[PET-OMat-S (machine-learned potential)] RuNiSi4 in P4/mmm: shear modulus (Hill average) = 45.38 GPa, Young's modulus (Hill average) = 123.8 GPa, elastic constant C11 = 218.3 GPa, elastic constant C12 = 100.9 GPa, elastic constant C13 = 131.8 GPa, elastic constant C33 = 207.3 GPa
[rigid-ion Morse (force field)] GeTiO4 in Pmmm: shear modulus (Hill average) = 145.9 GPa, Young's modulus (Hill average) = 367.1 GPa
[MACE-MPA-0 (machine-learned potential)] Cs6Cl5Br in Cmmm: shear modulus (Hill average) = 6.88 GPa, Young's modulus (Hill average) = 17.96 GPa
[EAM (force field)] Co4Ni3Cu5 in Pmm2: shear modulus (Hill average) = 63.38 GPa, Young's modulus (Hill average) = 165.8 GPa, Poisson's ratio (Hill average) = 0.308, longitudinal speed of sound in a polycrystal = 5.089 km/s, transverse speed of sound in a polycrystal = 2.679 km/s, elastic Debye temperature = 395.9 K
[MACE-MPA-0 (machine-learned potential)] NaLi3TiSe4 in P-43m: shear modulus (Hill average) = 7.32 GPa, Young's modulus (Hill average) = 19.91 GPa, elastic constant C11 = 43.78 GPa, elastic constant C12 = 13.51 GPa, elastic constant C44 = 4.29 GPa, highest zone-centre vibration of the computed cell = 377.9 cm⁻¹
[PET-OMat-S (machine-learned potential)] Ni3Zn2Sn2 in C2/m: shear modulus (Hill average) = 27.20 GPa, Young's modulus (Hill average) = 74.59 GPa
[PET-OMat-S (machine-learned potential)] InVC2 in R3m: shear modulus (Hill average) = 40.90 GPa, Young's modulus (Hill average) = 111.3 GPa, elastic constant C11 = 213.0 GPa, elastic constant C12 = 118.8 GPa, elastic constant C13 = 82.85 GPa, elastic constant C33 = 205.7 GPa
[MACE-MPA-0 (machine-learned potential)] AgCuIn4 in I422: shear modulus (Hill average) = 11.94 GPa, Young's modulus (Hill average) = 33.35 GPa, elastic constant C11 = 73.27 GPa, elastic constant C12 = 46.89 GPa, elastic constant C13 = 41.87 GPa, elastic constant C33 = 75.47 GPa
[DFT (PBE)] CsLaNF in R3m: shear modulus (Hill average) = 21.16 GPa, Young's modulus (Hill average) = 55.46 GPa, elastic constant C11 = 98.50 GPa, elastic constant C12 = 41.54 GPa, elastic constant C13 = 23.12 GPa
[DFT (PBEsol)] ScInAl2O6 in R3: shear modulus (Hill average) = 101.6 GPa, Young's modulus (Hill average) = 257.7 GPa, elastic constant C11 = 378.0 GPa, elastic constant C12 = 167.4 GPa, elastic constant C13 = 96.62 GPa, elastic constant C33 = 251.4 GPa
[MACE-MPA-0 (machine-learned potential)] Mg2Zn2Te3Se in R3m: shear modulus (Hill average) = 16.57 GPa, Young's modulus (Hill average) = 43.85 GPa, elastic constant C11 = 66.24 GPa, elastic constant C12 = 30.54 GPa, elastic constant C13 = 24.84 GPa, elastic constant C33 = 78.59 GPa
[PET-OMat-S+D3(BJ) (machine-learned potential)] AsPS3 in P21/c: shear modulus (Hill average) = 16.22 GPa, Young's modulus (Hill average) = 38.44 GPa
[MACE-MPA-0 (machine-learned potential)] Li2CdSiO4 in Pmn2_1: shear modulus (Hill average) = 40.03 GPa, Young's modulus (Hill average) = 102.8 GPa, highest zone-centre vibration of the computed cell = 860.9 cm⁻¹
[MACE-MPA-0 (machine-learned potential)] ordered In0.75Ga0.25P0.25Sb0.75 in Amm2: shear modulus (Hill average) = 19.06 GPa, Young's modulus (Hill average) = 50.00 GPa, highest zone-centre vibration of the computed cell = 275.1 cm⁻¹, energy of mixing from Ga4PSb3 and In4PSb3 in the Amm2 structure = 30.30 meV/atom, Poisson's ratio (Hill average) = 0.312, Vickers hardness (empirical estimate) = 2.878 GPa
[SevenNet-l3i5 (machine-learned potential)] Hf2RuNi in Fm-3m: shear modulus (Hill average) = 28.91 GPa, Young's modulus (Hill average) = 82.31 GPa, elastic constant C11 = 218.2 GPa, elastic constant C12 = 155.2 GPa, elastic constant C13 = 162.3 GPa, elastic constant C33 = 212.7 GPa
[SevenNet-l3i5 (machine-learned potential)] Pd3Ni4 in R-3m: shear modulus (Hill average) = 63.34 GPa, Young's modulus (Hill average) = 170.3 GPa, elastic constant C11 = 310.1 GPa, elastic constant C12 = 161.9 GPa, elastic constant C13 = 100.8 GPa, elastic constant C33 = 298.7 GPa
[PET-OMat-S (machine-learned potential)] Fe2Co3PtNi2 in R3m: shear modulus (Hill average) = 87.33 GPa, Young's modulus (Hill average) = 225.2 GPa, elastic constant C11 = 346.3 GPa, elastic constant C12 = 125.2 GPa, elastic constant C13 = 78.63 GPa, elastic constant C33 = 347.2 GPa
[SevenNet-l3i5 (machine-learned potential)] Eu4ClF7 in P-43m: shear modulus (Hill average) = 7.14 GPa, Young's modulus (Hill average) = 20.59 GPa, highest zone-centre vibration of the computed cell = 291.2 cm⁻¹, energy of mixing from EuF2 and EuCl2 in the Fm-3m structure = 59.66 meV/atom
[DFT (LDA)] rock-salt yttrium monophosphide: shear modulus (Hill average) = 65.99 GPa, Young's modulus (Hill average) = 161.1 GPa, elastic constant C11 = 237.3 GPa, elastic constant C12 = 25.59 GPa, elastic constant C44 = 47.63 GPa, Poisson's ratio (Hill average) = 0.221
[PET-MAD-S 1.6 (machine-learned potential)] WGeSi in P4/nmm: shear modulus (Hill average) = 151.8 GPa, Young's modulus (Hill average) = 358.4 GPa, elastic constant C11 = 346.5 GPa, elastic constant C12 = 114.2 GPa, elastic constant C13 = 87.71 GPa, elastic constant C33 = 409.0 GPa
[DFT (r2SCAN)] ThSc3 in Pm-3m: shear modulus (Hill average) = 32.35 GPa, Young's modulus (Hill average) = 80.71 GPa, Poisson's ratio (Hill average) = 0.247, longitudinal speed of sound in a polycrystal = 4.101 km/s, transverse speed of sound in a polycrystal = 2.376 km/s, elastic Debye temperature = 263.1 K
[SevenNet-l3i5 (machine-learned potential)] TaVN2 in P-6: shear modulus (Hill average) = 65.09 GPa, Young's modulus (Hill average) = 181.9 GPa, elastic constant C11 = 351.8 GPa, elastic constant C12 = 298.1 GPa, elastic constant C13 = 208.2 GPa, elastic constant C33 = 528.0 GPa
[PET-OMat-S (machine-learned potential)] ordered Zn0.5Cd2.5WN4 in P1: shear modulus (Hill average) = 39.26 GPa, Young's modulus (Hill average) = 105.6 GPa, highest zone-centre vibration of the computed cell = 860.7 cm⁻¹, energy of mixing from Zn3WN4 and Cd3WN4 in the Pmn21 structure = 5.740 meV/atom, Poisson's ratio (Hill average) = 0.345, longitudinal speed of sound in a polycrystal = 4.694 km/s
[PET-OMAD-S (machine-learned potential)] ScTaGa2Si2 in C2: shear modulus (Hill average) = 45.75 GPa, Young's modulus (Hill average) = 121.9 GPa
[DFT (PBEsol)] B3 aluminium antimonide: shear modulus (Hill average) = 28.80 GPa, Young's modulus (Hill average) = 73.35 GPa, elastic constant C11 = 80.58 GPa, elastic constant C12 = 40.62 GPa, elastic constant C44 = 36.80 GPa; vs lab value: shear modulus 33 GPa (polycrystal, 298 K), Young's modulus 83 GPa (polycrystal, 298 K), C11 87.69 GPa (zinc blende, 300 K), C12 43.41 GPa (single crystal, 298 K), C44 41 GPa
[DFT (PBE)] Ga2AlAs2Sb in I-4m2: shear modulus (Hill average) = 35.32 GPa, Young's modulus (Hill average) = 87.56 GPa, elastic constant C11 = 110.6 GPa, elastic constant C12 = 19.10 GPa, elastic constant C13 = 39.28 GPa
[PET-MAD-S 1.6+D3(BJ) (machine-learned potential)] PbZnSe2 in R3m: shear modulus (Hill average) = 12.21 GPa, Young's modulus (Hill average) = 31.34 GPa, elastic constant C11 = 73.76 GPa, elastic constant C12 = 25.49 GPa, elastic constant C13 = 8.35 GPa, elastic constant C33 = 24.12 GPa
[SevenNet-l3i5 (machine-learned potential)] Hf2ZrTaSi8 in C222: shear modulus (Hill average) = 74.30 GPa, Young's modulus (Hill average) = 189.5 GPa, highest zone-centre vibration of the computed cell = 371.1 cm⁻¹, energy of mixing from HfZrSi4 and HfTaSi4 in the F222 structure = -7.887 meV/atom
[PET-MAD-S 1.6 (machine-learned potential)] CsReN2F2 in C2/c: shear modulus (Hill average) = 11.62 GPa, Young's modulus (Hill average) = 30.80 GPa, Poisson's ratio (Hill average) = 0.325, longitudinal speed of sound in a polycrystal = 2.861 km/s, transverse speed of sound in a polycrystal = 1.456 km/s, elastic Debye temperature = 180.7 K
[MACE-MPA-0 (machine-learned potential)] yttrium orthoniobate in P2/c: shear modulus (Hill average) = 59.64 GPa, Young's modulus (Hill average) = 157.0 GPa, Poisson's ratio (Hill average) = 0.317, longitudinal speed of sound in a polycrystal = 6.447 km/s, transverse speed of sound in a polycrystal = 3.341 km/s, elastic Debye temperature = 476.8 K
[MACE-MPA-0 (machine-learned potential)] BaAu2PbO4 in C2/m: shear modulus (Hill average) = 13.62 GPa, Young's modulus (Hill average) = 37.20 GPa
[MACE-MPA-0 (machine-learned potential)] ZrTi5N6 in C2/m: shear modulus (Hill average) = 143.1 GPa, Young's modulus (Hill average) = 360.4 GPa, Poisson's ratio (Hill average) = 0.259, longitudinal speed of sound in a polycrystal = 8.784 km/s, transverse speed of sound in a polycrystal = 5.007 km/s, elastic Debye temperature = 767.7 K